Simulation summary

Compound & Space group & Functional & Mean atomic volume [Å3/atom] \\
\hline
tetragonal AgNiTi$_{4}$ & #123 & EAM (force field) & 16.7 \\
orthorhombic SnGeCSi$_{5}$ & #16 & PET-OMAD-S (machine-learned potential) & 18.8 \\
Sn2PbCd2S5 & C2/m & DFT (r2SCAN) & 23.4 \\
rhombohedral Cu$_{2}$NiCo & #160 & DFT (PBEsol) & 10.8 \\